| crystal | symmetry | case | theory | result |
|---|---|---|---|---|
| Nb4ZnSnC2 | #187 | - | HSEsol | electronic DOS in a window of about ±0.2 eV centered on the Fermi energy 0.375 states/eV per atom |
| SnTiTe4 | #10 | under 1.5 GPa pressure | r2SCAN meta-GGA | electronic DOS in a window of about ±0.2 eV centered on the Fermi energy 0.390 states/eV per atom |
| Ta2ZrSi6 | #21 | - | DFT-LDA | electronic DOS in a window of about ±0.2 eV centered on the Fermi energy 0.211 states/eV per atom |
| cubic Ni4N | - | - | r2SCAN meta-GGA | electronic DOS in a window of about ±0.2 eV centered on the Fermi energy 1.371 states/eV per atom; spin polarisation of the electronic states near the Fermi level -66.17 %; highest spin moment of any atom 0.789 μB |